Simulation summary

* Ti3Ag5 intermetallic (Amm2, #38): DFT-PBEsol ΔH_mix from the P63/mmc end members Ti and Ag 74.00 meV per atom, Hill-averaged Poisson ratio 0.364, longitudinal wave velocity of the polycrystalline aggregate 4.491 km/s, polycrystalline transverse sound velocity 2.077 km/s, Debye temperature from elastic wave velocities 273.4 K